First-principles data

Task: estimate the PBEsol ΔSCF on HSE06 geometries result for a Hf atom (bonded to 6 O at 2.06 to 2.33 Å and 1 Si at 2.86 Å; 2.0 Å from the defect's centre; 0.9 Å into the monoclinic HfO2 from the interface) at an O vacancy (charge -1; spin moment 1 μB; 0.6 Å into the amorphous SiO2 from the interface) in a stack of monoclinic HfO₂(001) slab supported on non-crystalline SiO₂ (remark: atoms' shifts narrowly missed their lab check; one small model of the interface; the mean of any spin-split line; the frozen core made Hf's shifts 21% too large in test molecules).
Answer: core-level Hf 4f binding-energy shift (relative to the same atom without the defect) -1.32 eV